{"compound": "α-quartz SiO2", "space_group": "P3221", "system": "Cu in an interstitial position neighboring O-site C, charge +1, spin 1, about C1 symmetry, nucleus: O with 2 Si at 1.64 to 1.68 Å and 1 Cu at 2.05 Å, 2.6 Å from the atom with the most spin", "method": "r2SCAN on HSE06 geometries", "remark": "the ground state is unsure", "Voronoi spin population of the atom [electrons]": 0.080}
{"compound": "adsorbed F2 on an unsupported WSe2 monolayer", "system": "coverage 0.66 per nm², reacted: split into 2 × F (on Se), 1 F-F bond opened", "method": "HSE06-D3//r2SCAN+rVV10", "remark": "not checked against measurements", "reactive adsorption energy from the gas (negative if exothermic) [eV]": -1.80}
{"compound": "an O vacancy with added 2 H near the interface of amorphous HfO2 on amorphous In2O3", "system": "1.0 Å into the amorphous HfO2 from interface 1", "method": "hybrid DFT (HSE06)", "remark": "one site in one model; a lower structure may be missing; the passivant doesn't stay bonded at the defect; not checked against measurements", "total energy gain from adding 2 free H atoms, with the Fermi level at the top of the valence band of amorphous In2O3 [eV]": 10.31, "energy required to remove 2 H as free atoms, with EF at the mid-gap of amorphous In2O3 [eV]": 8.28, "binding energy against dissociation into 2 free H atoms (positive = bound), at EF = EC of amorphous In2O3 [eV]": 6.24}
{"compound": "zinc- and zirconium-codoped wurtzite AlN, with 4.17% and 4.17% of cation sites occupied, respectively", "system": "zero pressure, one Al44Zn2Zr2N48 SQS", "method": "DFT-PBEsol", "remark": "not checked against measurements", "a lattice parameter [angstrom]": 3.141, "lattice parameter c [angstrom]": 5.004}
{"compound": "non-crystalline Ga2O3", "system": "O atom (neighbours Ga at 1.85 Å (which has 4 O), Ga at 1.94 Å (4 O), Ga at 1.98 Å (5 O); 3.49 Å from the defect) at an O vacancy (charge +1; the missing O was bonded to 3 Ga; nearest metals Ga at 1.9 Å, Ga at 2.3 Å, Ga at 2.9 Å, Ga at 3.2 Å and Ga at 3.5 Å)", "method": "HSE06 on r2SCAN geometries", "remark": "not checked against measurements; a learned potential made the glass; this form is never the stable one in HSE06", "¹⁷O a_iso [MHz]": -49.3, "principal ¹⁷O hyperfine coupling constant of smallest magnitude [MHz]": -39.7, "intermediate-magnitude ¹⁷O A-tensor principal component [MHz]": -40.0, "¹⁷O hyperfine principal value (largest in magnitude) [MHz]": -68.2}
{"compound": "amorphous Al2O3 with 7.2 OH per 100 Å² of surface", "system": "reaction W(CO)6 → W(CO)5* + CO at a full inhibitor layer of aniline (bound by aniline + OH* → C6H6N* + H2O; 4.5 per nm²), supercell area 1.11 nm², p_gas = 10 Pa", "method": "transition-state theory on rev-vdW-DF2//r2SCAN+rVV10", "remark": "not checked against measurements; from a constrained structure, not a true saddle; one patch of a glass that a learned potential made; the slab has a lower form; with estimated vibrations", "log10 of the forward rate constant from the adsorbed state (s⁻¹) at 250 °C": -59.1}
{"compound": "clean platinum (111) surface", "system": "reaction Ru(chd)(CO)3 → Ru(chd)(CO)2* + CO* (Ru(chd)(CO)3 = tricarbonyl(1,3-cyclohexadiene)ruthenium), supercell area 1.07 nm², p_gas = 10 Pa", "method": "transition-state theory on optB88-vdW//r2SCAN+rVV10", "remark": "r2SCAN+rVV10 missed its lab check on sticking probabilities; a lower path may exist; its electronic state is in doubt", "log10 of the rate constant of the reverse reaction in s⁻¹ at 250 °C": 4.1, "log10 of the reactive uptake coefficient at 250 °C": 0.0}
{"compound": "non-crystalline InGaZnO4", "system": "Zn atom (bonded to 4 O; 3.24 Å from the defect) at an O vacancy (charge 0; the missing O was bonded to 2 In, 1 Ga and 1 Zn; nearest metals In at 2.0 Å, In at 2.1 Å, Ga at 2.4 Å, Zn at 2.4 Å and In at 3.2 Å)", "method": "DFT (r2SCAN)", "remark": "not checked against measurements; a learned potential made the glass; with the core hole its sign may differ", "initial-state ΔBE(Zn 1s) vs. the Zn mean in the defect-free film [eV]": -0.08, "Zn 1s binding energy shift without final-state effects, relative to the same atom in the absence of the defect [eV]": 0.27}
{"compound": "the gas-phase ligand exchange WCl5 + SiH3N(CH3)2 → W(N(CH3)2)Cl4 + SiH3Cl", "method": "r2SCAN-D4//ωB97X-D3(BJ)", "remark": "not checked against measurements; strong spin-orbit coupling is left out", "reaction enthalpy ΔHr (298 K) [kJ/mol]": -70.6}
{"compound": "individual Pt atom on free-standing graphene with a pore-6 defect (six atoms of one ring removed), its 6 edge atoms each decorated with a single H", "method": "rev-vdW-DF2 on r2SCAN+rVV10 geometries", "remark": "not checked against measurements", "through-sheet diffusion barrier from where the atom lands [eV]": 0.97}
{"compound": "reaction CH3C(O)O* + O* → CH2C(O)O* + OH* on the Co(0001) surface", "method": "harmonic transition-state theory on r2SCAN+rVV10//rev-vdW-DF2", "remark": "the same calculation in rev-vdW-DF2 missed its lab check on barriers", "log10 k_fwd (s⁻¹ per site, unit coverages) at 200 °C": 2.6, "log10 k_fwd (s⁻¹ per site, unit coverages) at 300 °C": 4.2, "log10 k_fwd (s⁻¹ per site, unit coverages) at 400 °C": 5.3, "log10(k_rev/s⁻¹) at 300 °C, per site at unit coverages": 7.7}
{"compound": "gaseous BCl3", "system": "at 10 Pa with 100 Pa N2 as the bath gas", "method": "unimolecular rate theory on ωB97M(2)//PBE0-D3(BJ)", "remark": "the same calculation in ωB97M-V missed its lab check on main-group rates", "common logarithm of the upper bound to the total one-step unimolecular thermal decomposition rate in s⁻¹ at 100 °C": -55.4, "common logarithm of the upper bound to the total one-step unimolecular thermal decomposition rate in s⁻¹ at 200 °C": -41.0, "common logarithm of the upper bound to the total one-step unimolecular thermal decomposition rate in s⁻¹ at 300 °C": -31.6, "common logarithm of the upper bound to the total one-step unimolecular thermal decomposition rate in s⁻¹ at 400 °C": -25.1}